First-principles data

According to ωB97M-V//ωB97X-D3(BJ), gaseous GaMe2(CH2SiMe3) (name: dimethyl(trimethylsilylmethyl)gallium) has a vertical ionisation energy (VIE) of 9.03 eV.

According to PBE0-D3(BJ)//ωB97X-D3(BJ), gaseous GaMe(vinyl) (name: methyl(vinyl)gallium) (remark: not checked against measurements) has a vertical ionisation energy (VIE) of 7.09 eV, an IP_ad of 5.96 eV, a vertical electron affinity of 0.55 eV, an adiabatic electron affinity of 1.05 eV and an anion VDE of 1.37 eV.

According to PBE0-D3(BJ)//ωB97X-D3(BJ), gaseous HfCl3(OiPr) (name: trichloro(isopropoxo)hafnium) (remark: not checked against measurements) has a vertical ionisation energy (VIE) of 10.52 eV, an IP_ad of 9.94 eV, an adiabatic electron affinity of 0.58 eV and an anion VDE of 2.03 eV.

According to B2GP-PLYP-D3(BJ)//ωB97X-D3(BJ), gaseous Hf(NMe2)3(OiPr) (name: tris(dimethylamido)(isopropoxo)hafnium) (remark: not checked against measurements) has a vertical ionisation energy (VIE) of 7.65 eV and an IP_ad of 6.92 eV.

According to ωB97M-V//ωB97X-D3(BJ), gaseous GaMe2I (name: iododimethylgallium) has a vertical ionisation energy (VIE) of 9.09 eV.

At the ωB97M-V//ωB97X-D3(BJ) level, gaseous SiEt(OMe)3 (name: ethyltrimethoxysilane) (remark: not checked against measurements) shows a vertical ionisation energy (VIE) of 9.99 eV and an IP_ad of 8.95 eV.

At the ωB97M-V//ωB97X-D3(BJ) level, gaseous V(NMe2)4 (name: tetrakis(dimethylamido)vanadium) (remark: not checked against measurements) shows a vertical ionisation energy (VIE) of 6.90 eV, an IP_ad of 6.12 eV, an adiabatic electron affinity of 0.72 eV and an anion VDE of 1.29 eV.

At the ωB97M-V//ωB97X-D3(BJ) level, gaseous Hf(O)H2 (name: dihydridooxohafnium) (remark: not checked against measurements) shows a vertical ionisation energy (VIE) of 10.51 eV, an adiabatic ionization energy (rearranged cation) of 7.33 eV, a vertical electron affinity of 1.31 eV, an adiabatic electron affinity of 1.35 eV and an anion VDE of 1.48 eV.

At the r2SCAN-D4//ωB97X-D3(BJ) level, gaseous InMe2(SiCl3) (name: dimethyl(trichlorosilyl)indium) (remark: not checked against measurements) shows a vertical ionisation energy (VIE) of 8.70 eV, an IP_ad of 7.90 eV, a vertical electron affinity of 0.74 eV, an adiabatic electron affinity of 1.39 eV and an anion VDE of 2.17 eV.

At the PBE0-D3(BJ)//ωB97X-D3(BJ) level, gaseous Ge(OH) (name: hydroxogermanium) (remark: not checked against measurements) shows a vertical ionisation energy (VIE) of 7.18 eV, an IP_ad of 6.92 eV, a vertical electron affinity of 0.56 eV, an adiabatic electron affinity of 0.67 eV and an anion VDE of 0.77 eV.

According to CCSD(T)//ωB97X-D3(BJ), gaseous In(vinyl)2 (name: divinylindium) (remark: not checked against measurements) has a vertical ionisation energy (VIE) of 6.99 eV, an IP_ad of 5.98 eV, a vertical electron affinity of 1.08 eV, an adiabatic electron affinity of 1.64 eV and an anion VDE of 1.94 eV.

According to r2SCAN-D4//ωB97X-D3(BJ), gaseous TiCl4 (name: titanium tetrachloride) has a vertical ionisation energy (VIE) of 11.17 eV.

At the r2SCAN-D4//ωB97X-D3(BJ) level, gaseous n-C3F7I (name: heptafluoro-1-iodopropane) (remark: this method's mean absolute error is over its lab check's limit) shows a vertical ionisation energy (VIE) of 10.23 eV.

According to CCSD(T)//ωB97X-D3(BJ), gaseous Ni(NH3) (name: amminenickel) (remark: not checked against measurements; a ground state's spin is unsure; not a one-electron transition, so may not be a spectrum's first strong band) has a vertical ionisation energy (VIE) of 5.77 eV and a vertical electron affinity of 0.49 eV.

According to B2GP-PLYP-D3(BJ)//ωB97X-D3(BJ), gaseous Si(nPr)Cl2 (name: dichloro(propyl)silicon) (remark: not checked against measurements) has a vertical ionisation energy (VIE) of 8.17 eV, an IP_ad of 7.00 eV, a vertical electron affinity of 1.22 eV and an anion VDE of 2.85 eV.

At the r2SCAN-D4//ωB97X-D3(BJ) level, gaseous Sb(vinyl)2 (name: divinylantimony) (remark: not checked against measurements) shows a vertical ionisation energy (VIE) of 7.26 eV, an IP_ad of 7.27 eV, a vertical electron affinity of 1.20 eV, an adiabatic electron affinity of 1.34 eV and an anion VDE of 1.32 eV.